{"formula": "InSeS", "sg": "P2_1/c", "case": "at 300 K", "xc": "r2SCAN+rVV10", "lattice thermal conductivity κL in the a direction [W/(m K)]": 2.6, "b-axis lattice thermal conductivity [W/(m K)]": 1.4, "lattice part of the thermal conductivity along c [W/(m K)]": 2.4}
{"formula": "Ba2NiTe4O10Cl2", "sg": "P-1", "case": "at 600 K", "xc": "r2SCAN+U", "lattice thermal conductivity κL in the a direction [W/(m K)]": 1.1, "b-axis lattice thermal conductivity [W/(m K)]": 0.85, "lattice part of the thermal conductivity along c [W/(m K)]": 1.3}
{"formula": "zinc-blende MnSe", "sg": "F-43m", "case": "at 300 K", "xc": "r²SCAN", "phonon thermal conductivity [W/(m K)]": 13, "phonon thermal conductivity of the isotopically pure crystal [W/(m K)]": 13, "lattice contribution to the thermal conductivity with 100 nm grains [W/(m K)]": 5.4, "lattice thermal diffusivity [mm²/s]": 8.0, "volumetric heat capacity at constant volume [MJ/(m³ K)]": 1.58, "Cv-weighted anharmonic phonon linewidth as % of frequency": 1.7}
{"formula": "chalcopyrite CuBSe2", "case": "at 600 K", "xc": "r²SCAN", "lattice thermal conductivity κL in the a direction [W/(m K)]": 3.3, "b-axis lattice thermal conductivity [W/(m K)]": 3.3, "lattice part of the thermal conductivity along c [W/(m K)]": 3.6}
{"formula": "La2TeS2", "sg": "P-3m1", "case": "at 600 K", "xc": "r2SCAN+rVV10", "phonon thermal conductivity [W/(m K)]": 2.3, "phonon thermal conductivity of the isotopically pure crystal [W/(m K)]": 2.3, "lattice contribution to the thermal conductivity with 100 nm grains [W/(m K)]": 1.8, "lattice thermal diffusivity [mm²/s]": 1.7, "volumetric heat capacity at constant volume [MJ/(m³ K)]": 1.36, "Cv-weighted anharmonic phonon linewidth as % of frequency": 2.9}
{"formula": "Y4N2Te2S", "sg": "C2/m", "case": "at 300 K", "xc": "r²SCAN", "lattice thermal conductivity κL in the a direction [W/(m K)]": 4.4, "b-axis lattice thermal conductivity [W/(m K)]": 5.4, "lattice part of the thermal conductivity along c [W/(m K)]": 3.9}
{"formula": "PbSb2O6-type CaSb2O6", "case": "at 600 K", "xc": "r²SCAN", "lattice thermal conductivity κL in the a direction [W/(m K)]": 7.7, "b-axis lattice thermal conductivity [W/(m K)]": 7.7, "lattice part of the thermal conductivity along c [W/(m K)]": 2.9}
{"formula": "La3NiGaS7", "sg": "P6_3", "case": "at 600 K", "xc": "r²SCAN", "lattice thermal conductivity κL in the a direction [W/(m K)]": 0.85, "b-axis lattice thermal conductivity [W/(m K)]": 0.85, "lattice part of the thermal conductivity along c [W/(m K)]": 1.3}